First-principles data

* ordered In₀.₇₅Ga₀.₂₅P (space group P4̄3m), +2.4% (111) biaxial strain: PBE orientationally averaged effective hole mass (harmonic average) 0.134 m_0, ΔE vs. the undeformed cell 11.65 meV atom⁻¹, mean in-plane stress (negative in compression) 3.030 GPa
* Ca3VO4 (space group Pm-3m): LDA+U orientationally averaged effective hole mass (harmonic average) 2.940 m_0, largest local magnetic moment (spin contribution) 2.720 Bohr magnetons
* BiLiGe₂O₆ (space group P4/mmm): PBE (remark: doubtful) orientationally averaged effective hole mass (harmonic average) 1.421 m_0
* cubic TlI (space group Pm3̄m): PBEsol (remark: doubtful) orientationally averaged effective hole mass (harmonic average) 0.501 m_0
* TiSiO4 (space group F-43m), on the lattice of SnSiO4: PBEsol (remark: doubtful) orientationally averaged effective hole mass (harmonic average) 1.701 m_0
* HfSi₃C₄ (space group P3m1): GFN1-xTB (tight binding) (remark: doubtful) orientationally averaged effective hole mass (harmonic average) 3.570 m_0
* ordered ZnGa₀.₅Al₁.₅O₄ (space group Cm), uniaxially strained by +1% along [010]: PBEsol (remark: doubtful) orientationally averaged effective hole mass (harmonic average) 1.486 m_0
* SnCdS₂ (space group R3m): r2SCAN orientationally averaged effective hole mass (harmonic average) 0.814 m_0
* Al₂GaNP₂ (space group I4̄m2): PBE+D3 orientationally averaged effective hole mass (harmonic average) 0.256 m_0
* InAlO₃ (space group R3c): PBEsol orientationally averaged effective hole mass (harmonic average) 2.700 m_0
* ordered Ge₀.₂₅Si₀.₇₅C (space group P3m1), uniaxially strained by +0.75% along [0001]: GLLB-SC orientationally averaged effective hole mass (harmonic average) 0.635 m_0
* ordered GeS₀.₂₅Se₀.₇₅ (space group Cc): rev-vdW-DF2 orientationally averaged effective hole mass (harmonic average) 0.646 m_0, energy relative to the ordered Pm structure -0.480 meV atom⁻¹
* HfZrO4 (space group P-4m2), at 2 GPa: rev-vdW-DF2 (remark: doubtful) orientationally averaged effective hole mass (harmonic average) 1.576 m_0
* ordered Sr₀.₅Ca₀.₅SnO₃ (space group I4̄2m): LAK (remark: doubtful) orientationally averaged effective hole mass (harmonic average) 1.649 m_0
* HfZrNi2Sn2 (space group R3m), +2% uniaxial strain along [0001]: SCAN orientationally averaged effective hole mass (harmonic average) 0.515 m_0, ΔE vs. the undeformed cell 4.434 meV atom⁻¹, uniaxial stress (+ tensile, − compressive) 3.837 GPa
* ordered W₀.₂₅Mo₀.₇₅S₂ (space group Imm2), +1% (010) biaxial strain: vdW-DF-C09 orientationally averaged effective hole mass (harmonic average) 0.655 m_0